Simulation summary

1. intermetallic Ni$_{3}$Ag$_{3}$Sn$_{2}$ (space group Pm, No. 6): PBEsol near-Fermi-level density of states (DOS, window half-width ≈ 0.2 eV) 0.476 states/eV per atom
2. Al$_{3}$PAs$_{2}$ (space group P3m1, No. 156): SevenNet-l3i5 (machine-learned potential) minimum optical phonon frequency ω$_{min}$ at the Γ point (imaginary modes negative) 68.52 1/cm
3. gamma-TiFeH$_{2}$ (space group Cmmm, No. 65): PBE (remark: doubtful) ΔE$_{f}$ -0.24 eV/atom
4. ZrSiC2 (space group R3m): PBE0 calculated VBM–CBM gap 2.44 eV